DFT results

Formula; System; Functional; Remark; Transition level above valence band of amorphous ZrO2 (0/-1) [eV]
zirconium on the aluminum site near the interface of a-ZrO2 on a-Al2O3; site in the amorphous Al2O3 film, 1.0 Å off interface 1, CN = 5 (O); TASK; "one site in one model; a metastable level in HSE06; not converged with the cell's size; the same calculation in HSE06 missed its lab check"; 4.13